Computed values

Q: What does r²SCAN give for BaAu2O4 (space group I41/a, No. 88)?
A: The static dielectric constant is 10.1.

Q: What does r²SCAN give for Ga2S2Te (space group I41md, No. 109)?
A: The static dielectric constant is 8.4.